With BEEF-vdW on rev-vdW-DF2 geometries, we obtain for an ordered monolayer of the amine C4H11N (R-NH2 → RNH2*, R = butyl) on bare Ir(111) substrate (coverage 4.49 molecules nm⁻², 2 per surface cell) (remark: this kind of calculation missed its lab check; such changes were mostly too negative) a ΔΦ of -3.28 eV.